First-principles data

NiIrCu2 [P4mm]; DFT (r2SCAN); site-projected magnetic moment of Ni 0.74 μB; site-projected magnetic moment of Ir 0.67 μB